Computed values

HgS (space group P6_3mc), neutral missing Hg atom (V(Hg)) (site 3 of 3), supercell size: 36 atoms by PBE (remark: doubtful) -> net μ_spin per cell 0.491 μ_B, largest atomic spin magnetic moment 0.039 μ_B
ScAlPAs (space group Pmn2_1), (1 0 0) face, thickness t = 6.1 Å by PBEsol -> E_surf 0.8 J/m2
GeSSe, As dopant on a Se site (As(Se)) in a sheet, 1 out of 12 by revPBE+D3 (remark: doubtful) -> electron work function 5.7 eV
PtZnGa8, (010) surface slab, film thickness ~12 Å, plane indexed on the ordered lattice, Si replacing the outermost Ga atoms by PBE -> electron work function 4.5 eV
BN (space group P-6m2), sheet, 1 layer by PBEsol -> EA 1.4 eV [observed: BN (cubic, F-43m): electron affinity -0.3 eV]
ordered Mg2.5Zn0.5Ga0.5Al1.5O6 (space group Cm) by r2SCAN+D3(BJ)-ATM -> calculated band gap 3.4 eV
hexagonal close-packed Ag, (0001) face, thickness t = 21.1 Å by PBE+D3(BJ) (remark: doubtful: the k-mesh, or the interpolation on it, may be too coarse) -> electron work function 4.5 eV [observed: Ag (phase not stated): work function 4.26 eV (relatively uncertain value, photoemission)]
InAl2N3 (space group P63mc) by HSE06 -> calculated maximum bandgap in the neighbourhood of the Fermi energy 2.462 eV, calculated E_gap (HOMO-LUMO) 2.462 eV
W6C5 (space group C2/m), (0 1 0) face, thickness t = 9.1 Å by PBEsol -> mean nearest-neighbor separation 2.105 angstrom, slab thickness d between the centres of the outermost atoms 7.684 angstrom, smallest interatomic separation 2.022 angstrom
anti-CdI2-type Ti2O, (11-20) face, thickness t = 4.4 Å by SevenNet-0 (machine-learned potential) -> E_surf 1.6 J/m2
ordered GaSe0.75S0.25 (space group P3m1), neutral missing Ga atom (V(Ga)) (site 4 of 4), relative to the pure elements, supercell of 32 atoms by PBE+D3(BJ) -> ΔEf 2.5 eV
MnInAlO4 (space group Imma), neutral O vacancy (next to 2 Al, 1 In and 1 Mn), 28-atom cell, from the pure elements by PBEsol (remark: not the ground state) -> ΔEf 4.7 eV
ordered Sn0.5Si0.25Ge0.25SSe (space group C2) by PBEsol -> vL (polycrystal) 2.766 km s⁻¹, transverse wave speed cT in a polycrystalline solid 1.596 km s⁻¹, ΘD (elastic) 176.5 K
ordered In0.5Ga0.5AlO3 (space group Cm), neutral missing O atom (V(O)) (site 3 of 6), relative to the pure elements, supercell of 30 atoms by r2SCAN (remark: doubtful: it includes the strain energy of another functional's geometry) -> ΔEf 4.4 eV
KO3Br (space group R3m), (11-20) face, thickness t = 5.9 Å by PBE+D4 -> ionization potential 6.6 eV
NbAs (space group I4_1md), (1 1 0) face, thickness t = 8.5 Å by TPSS (remark: doubtful: it includes the strain energy of another functional's geometry) -> E_surf 2.0 J/m2
ZrNI (space group R-3m), neutral missing N atom (V(N)), supercell size: 24 atoms by r2SCAN+D3(BJ) -> average outward breathing displacement of the defect's nearest neighbours 0.054 angstrom, maximum host-atom displacement 0.079 angstrom
CsKH6SnO6 (space group R3) by PBE -> ⟨ε∞⟩ 2.744, zero-frequency electronic refractive index (directional average) 1.657, birefringence Δn (ne − no) 0.027
CdCl2-type CoCl2, free-standing 2D crystal, 2L by WC -> net spin moment 1.0 μB per atom
ilmenite-type ZnGeO3 (space group R-3), Ag dopant on a Zn site (Ag(Zn)), 1 out of 8 by PBE -> net μ_spin per cell 1 μ_B, largest atomic spin magnetic moment 0.419 μ_B
ordered Cs0.5K0.5Br (space group R-3m) by PBE -> directionally averaged hole effective mass (harmonic mean) 1.488 m_e, G_VRH 6.07 GPa, Young's modulus (Voigt–Reuss–Hill average) 15.52 GPa, C11 18.85 GPa, C12 6.81 GPa
Cs2SbCl6 (space group I4_1/amd), neutral missing Cs atom (V(Cs)), relative to the pure elements, supercell of 36 atoms by PBE (remark: doubtful: it includes the strain energy of another functional's geometry) -> ΔEf 3.8 eV
InGaAlAs3 (space group Cm) by PBE -> smallest interatomic separation 2.478 angstrom
ordered GaAs0.8Sb0.2 (space group Imm2), (1 0 0) face, thickness t = 6.1 Å by PBEsol -> mean nearest-neighbor separation 2.477 angstrom, slab thickness d between the centres of the outermost atoms 4.841 angstrom, smallest interatomic separation 2.444 angstrom